Computed values

With DFT (r2SCAN), we obtain for a substitutional Zn impurity at the Ag site in Al3Ag2Ca2 [No. 12] (1/12 substitution) a mean density of states in a window of roughly ±0.4 eV centred on E_F of 0.438 states/eV per atom. Calculations on a neutral Pt-on-Ge antisite defect (8-fold site) in ordered Pt3Ge1.5Si0.5 [No. 12] (30-site supercell, all Δμ = 0 relative to the elemental phases) with DFT (LDA) (remark: doubtful: it includes the strain energy of another functional's geometry) yield a defect formation enthalpy ΔH_f of 0.64 eV. With DFT (r2SCAN), we obtain for MgCaGe4O10 [No. 26] a conduction-band effective mass of 0.33 m_0. With DFT (r2SCAN), we obtain for the (10-10) surface of Ba2YS3 [P-3m1] (14.4 Å film) a mean density of states in a window of roughly ±0.2 eV centred on E_F of 0.291 states/eV per atom.